Computed values

| crystal | case | method | remark | reactive adsorption energy from the gas (negative if exothermic) [eV] |
|---|---|---|---|---|
| ZnMe2 adsorbed on Si(100)-(2×1), with one Cl on each dimer atom | coverage 0.85 per nm², reacted: split into ZnCH3Cl (with Cl from the surface, unbound) and CH3 (on Si), 1 Zn-C bond opened | rev-vdW-DF2//r²SCAN+rVV10 | not checked against measurements; other products may be lower | -1.02 |
| SiH2(NMe2)2 adsorbed on Ru(0001), with a quarter layer of O in hcp hollows (2×2) | coverage 0.99 per nm², reacted: split into SiC4H12N2 (on O and Ru) and 2 × H (on Ru), 2 Si-H bonds opened | rev-vdW-DF2 | not checked against measurements; other products may be lower | -3.09 |
| AlMe2(OiPr) adsorbed on bare Si0.5Ge0.5(100), with buckled dimers (p(2×2)) | coverage 0.82 per nm², reacted: split into AlC4H10O (on Ge and Si) and CH3 (on Si), 1 Al-C bond opened | RPBE-D3//r²SCAN+rVV10 | the same calculation in r2SCAN+rVV10 missed its lab check; one random arrangement of the alloy; counts from the monomer, though the vapour can be largely dimers; other products may be lower | -2.52 |
| Ta(NtBu)(NEt2)3 adsorbed on β-Si3N4(0001) with 6.0 OH and 6.0 NH per nm² | coverage 0.67 per nm², reacted: TaC16H40N4 (with H from the surface, unbound) | ωB97M-V//r²SCAN+rVV10 | not checked against measurements; the surface is metastable, as it has a lower form; other products may be lower | -1.46 |
| SiCl$_{2}$ on am-SiO$_{2}$ with a surface OH concentration of 4.1×10¹⁴ cm⁻² | coverage 0.69 per nm², reacted: its Si on 1 O and 1 Si, inserted into a surface bond, and in the surface 1 Si-O bond opened | r²SCAN+rVV10 | this method missed its lab check; one small patch, and a learned potential made the glass; the surface is metastable, as it has a lower form; other products may be lower | -2.11 |
| SiMeCl3 adsorbed on bare Mo(110) | coverage 0.89 per nm², reacted: split into SiCH3 (on Mo) and 3 × Cl (on Mo), 3 Si-Cl bonds opened | vdW-DF2 | the same calculation in r2SCAN+rVV10 missed its lab check; other products may be lower | -4.04 |
| MoCl$_{5}$/monoclinic ZrO$_{2}$($\bar{1}$11) adsorption system, bare surface | coverage 0.75 per nm², reacted: split into MoCl4 (on O and Zr) and Cl (on Zr), 1 Mo-Cl bond opened | RPBE-D3//r²SCAN+rVV10 | not checked against measurements; other products may be lower | -3.13 |
| atomic F adsorbed on chlorinated α-Al2O3(0001), with 5.1 terminal Cl and 5.1 bridging OH per nm² | coverage 0.73 per nm², reacted: on 1 Al, Cl came loose from the slab, and in the surface 1 Al-Cl bond opened | HSE06-D3//r²SCAN+rVV10 | not checked against measurements; other products may be lower | -2.15 |